DFT results

| formula | symmetry | functional | result |
|---|---|---|---|
| YNi2Ga3 | P6/mmm | r2SCAN meta-GGA | unscreened plasma frequency 5.01 eV; RMS Fermi velocity 5.95 ×10⁵ m/s; ρ0λ product 12.4 ×10⁻¹⁶ Ω m²; smallest principal plasma frequency 4.96 eV; largest intraband plasma frequency 5.12 eV; best-axis ρλ 12.3 ×10⁻¹⁶ Ω m² |
| BiCd2O2(AsO4) | Cmc21 | r2SCAN meta-GGA | energy offset between the first and second valence bands 0.00 eV |